compound; symmetry; system; functional; remark; result
monoclinic V3Ba2O9; P21; Mo_V (site 2 of 3), 1 in 6; r2SCAN; -; "net spin moment of the cell 3 μB; largest spin moment on one atom 1.222 μB"
monoclinic InAg8Au2; C2/m; (001) facet, 12.5 Å film; HSE06; doubtful: it includes the strain energy of another functional's geometry; surface energy 1.0 J/m²